Simulation summary

A Ga atom (bonded to 4 O; 3.11 Å from the defect) at an O vacancy (charge +2; the missing O was bonded to 2 Ga and 1 Zn; nearest metals Ga at 2.3 Å, Zn at 2.4 Å, Ga at 2.4 Å, Ga at 3.1 Å and In at 3.5 Å) in a-InGaZnO4 was studied in HSE06 on r2SCAN geometries (remark: such values missed their lab check; a learned potential made the glass; the sign means little, as η is near 1), where its ⁷¹Ga QCC (C_Q) equals -16.0 MHz.